Simulation summary

Q: What does r²SCAN give for the (010) surface of Y2NiGe6 (Amm2) (7.9 Å film)?
A: The WF is 4.21 eV.

Task: estimate the DFT-LDA result for a (1 1 0)-oriented surface of Ti₆C₅ (C2/m) (slab thickness = 8.7 Å).
Answer: WF 3.03 eV

Task: estimate the r²SCAN result for a (1 0 0)-oriented surface of Zr₂AuAl₂ (P4/mbm) (slab thickness = 9.8 Å).
Answer: WF 3.80 eV

Q: What does r²SCAN give for a freestanding sheet of NiNb₂S₄Se₂ (C2/m) (layer count 1)?
A: The WF is 5.47 eV.